Calculated properties

Ti substituting for one Ta atom at a depth of 0.8 Å in Si-terminated TaSi$_2$(10$\bar{1}$2) by rev-vdW-DF2 → distance from Ti to the nearest Ta 3.23 Å